DFT results

When a neutral Ni-on-S antisite (site 2 of 2) in NiPS3 in C2/m (30-atom cell) is calculated with vdW-DF, the net spin magnetic moment per cell is 0.000 μB and the maximum site-projected spin moment is 1.128 μB.

When a neutral P vacancy in Ca3PI3 in Pm-3m (28-atom cell, from the pure elements) is calculated with LDA, the defect formation energy is 3.3 eV.

When TaNbAsP in #7 is calculated with optB88-vdW, the calculated energy gap is 0.0 eV.

When the (010) face of Si2As2O in #36 (6.3 Å film) is calculated with PBEsol, the electron affinity (EA) is 4.1 eV.

We ran PBE+D2 on a free-standing 2D crystal of Zn2PBr in #160 (2 layers) (remark: doubtful) and found that its electron affinity (EA) is 4.0 eV.

We ran PBE on the (10-10) face of ordered Ge0.75Si0.25 in #186 (13.9 Å film, hydrogen-capped) and found that its ionization potential is 4.4 eV.

We ran PBE on the (100) face of SiO2 in #4 (13.1 Å film) and found that its ionization potential is 6.5 eV. Experiment gives SiO2 (amorphous) an ionisation energy of 9.4 eV.

When a neutral interstitial boron atom in hcp Ag (under -0.75% of biaxial strain in the (0001) plane, 36-atom cell) is calculated with PBE+D3(BJ), the density of states N(E) averaged over approximately E_F ± 0.4 eV is 0.278 states/eV per atom.

We ran r2SCAN+D4 on In5Al3P3Sb5 in #6 (remark: doubtful: it includes the strain energy of another functional's geometry) and found that its E_form is -0.3 eV atom⁻¹.

We ran PET-MAD-S 1.6 (machine-learned potential) on ordered AlP0.2As0.8 in #44 and found that its Debye characteristic temperature from elastic data is 406.1 K.

When ordered W0.25Mo0.75N in #164 is calculated with WC, the density of states N(E) averaged over approximately E_F ± 0.4 eV is 0.395 states/eV per atom.

When Sr3Zn6Sb2As4 in #12 is calculated with PBEsol, the calculated density is 5.684 g/cm3, the average nearest-neighbor distance is 2.655 Å, the cell length a is 7.426 Å, the cell parameter along the b axis is 12.84 Å, the unit-cell parameter c is 7.342 Å and the β angle of the conventional unit cell is 90.72 °.

We ran HSE06@PBE on rock-salt SrS in Fm-3m and found that its calculated minimum direct band gap is 3.996 eV. Measurements on it find a smallest direct gap of 4.83 eV (NaCl structure, 2 K, at X).

We ran r2SCAN on the (010) face of In2AlGaP4 in #8 (8.1 Å film) and found that its ionization potential is 5.6 eV.

We ran AM05 on the (11-20) face of Zn5SSe2Te2 in #160 (8.1 Å film) (remark: doubtful: it includes the strain energy of another functional's geometry) and found that its γ_surf is 0.3 J/m^2.

When the (100) face of KGaF4 in #119 (7.4 Å film) is calculated with LDA (remark: doubtful: the result may owe much to the strain of another method's geometry), the calculated minimum direct band gap is 4.827 eV.

When substitutional scandium on the titanium site in Ti2CGe MAX phase in #194 (1 in 16) is calculated with r2SCAN, the density of states N(E) averaged over approximately E_F ± 0.4 eV is 0.399 states/eV per atom.

We ran WC on C3Si5 in #160 (remark: doubtful: it includes the strain energy of another functional's geometry) and found that its E_form is 0.2 eV atom⁻¹.

When a neutral Ni-on-Si antisite (10-fold site) in TiNiSi4 in R-3m (24-atom cell) is calculated with PBE, the average outward breathing displacement of the defect's nearest neighbours is -0.024 Å and the largest displacement magnitude among host-lattice atoms is 0.105 Å.

When Hf8N5 in #115 is calculated with r2SCAN, the cell length a is 4.489 Å and the unit-cell parameter c is 9.124 Å.

We ran PBE on the (0001) face of CaMg2Sb2 in #164 (7.6 Å film) and found that its γ_surf is 0.5 J/m^2.

When a (100) film of CsHF2 (about 9 Å thick (on the ordered crystal's own axes), with Br for the outermost F) is calculated with PBEsol, the geometric thickness (center to center of the outermost atoms) is 9.106 Å and the distance from a substituent to the closest unsubstituted atom of the slab is 1.803 Å.

When the (10-10) face of wurtzite HgTe (8.0 Å film) is calculated with PBEsol, the electron affinity (EA) is 4.2 eV. Measurements on HgTe (F-43m) find an electron affinity of 5.5 eV.

We ran PBEsol on a (10-11)-cut slab of Te (about 15 Å thick, with S for the outermost Te) and found that its density of states N(E) averaged over approximately E_F ± 0.2 eV is 0.435 states/eV per atom.

When a free-standing 2D crystal of CdCl2-type CdBr2 (3 layers) is calculated with r2SCAN+D4, the electron affinity (EA) is 4.0 eV.

When the neutral oxygen vacancy (next to 3 Ir) in IrPtO4 in #164 (24-atom cell, from the pure elements) is calculated with PBE+D3(BJ), the defect formation energy is 2.6 eV.

When the (110) face of Mg2AgZn in #225 (11.7 Å film) is calculated with r2SCAN, the calculated energy gap is 0.0 eV.

When ordered Na0.5K0.5Cl in #123 is calculated with PBEsol, the cell length a is 4.217 Å, the unit-cell parameter c is 5.959 Å, the calculated density is 2.084 g/cm3, the average nearest-neighbor distance is 2.980 Å and the average distance d_avg from Cl to the 6 nearest atoms is 2.981 Å. In experiments on Na0.5K0.5Cl (alloy, Fm-3m), the density is 2.0538 g/cm³ (X-ray density from lattice constant).

We ran PBEsol on the (110) face of NaCl (9.9 Å film) and found that its calculated minimum direct band gap is 4.306 eV. As measured, bulk NaCl (Fm-3m) has a band gap of 8.6 eV (298 K).

We ran LDA on NiPdCo4S8 in #216 and found that its calculated energy gap is 0.0 eV.

We ran PBEsol on the (100) face of tetragonal rutile VO2 (4.6 Å film) (remark: doubtful) and found that its γ_surf is 0.9 J/m^2.

We ran r2SCAN on substitutional nitrogen on the oxygen site (site 1 of 3) in HfGe3O8 in #65 (12.5% N) and found that its calculated maximum bandgap in the neighbourhood of the Fermi energy is 2.227 eV and its calculated occupied-unoccupied gap is 2.227 eV.